## CuCdGaS3 (010) [Cm], film 5.7 angstroms in thickness
GGA-PBEsol results
specific surface energy: 0.5 J/m²

## Ti2SnN (11-20) [R3m], film 7.7 angstroms in thickness
HSE results
remark: doubtful: it includes the strain energy of another functional's geometry
specific surface energy: 1.5 J/m²

## CaPtSn (10-10) [P-62m], film 6.4 angstroms in thickness
HSE12s results
remark: doubtful: it includes the strain energy of another functional's geometry
specific surface energy: 0.9 J/m²

## orthorhombic BiMnO3 (001), film 10.8 angstroms in thickness
r²SCAN+rVV10 results
remark: doubtful: it includes the strain energy of another functional's geometry
specific surface energy: 1.0 J/m²

## CsCdTlCl6 (11-20) [P312], film 10.2 angstroms in thickness
MACE-MPA-0 (machine-learned potential) results
specific surface energy: 0.1 J/m²

## Y2ScZr3N6 [C2/m], (010) surface, 9.8 Å film
r²SCAN results
specific surface energy: 2.5 J/m²

## CaCoNiSi2 (100) [I-4m2], film 3.9 angstroms in thickness
rMS-RPBEl results
remark: doubtful: it includes the strain energy of another functional's geometry
specific surface energy: 1.5 J/m²

## PdAu6In2 (100) [C2/m], film 8.9 angstroms in thickness
PET-OMat-S (machine-learned potential) results
specific surface energy: 0.8 J/m²

## Co5Pd2 (100) [C2/m], film 8.4 angstroms in thickness
HSE results
remark: doubtful: it includes the strain energy of another functional's geometry
specific surface energy: 1.5 J/m²

## RhCoNiAl3 (11-20) [P3m1], film 8.2 angstroms in thickness
GGA-PBEsol results
specific surface energy: 1.9 J/m²

## MnHfSb2 [P-3m1], (10-10) surface, 6.9 Å film
BLYP results
remark: doubtful: it includes the strain energy of another functional's geometry
specific surface energy: 0.5 J/m²

## MgCd2ZnS4 [R3m], (11-20) surface, 6.0 Å film
HISS results
remark: doubtful: it includes the strain energy of another functional's geometry
specific surface energy: 0.5 J/m²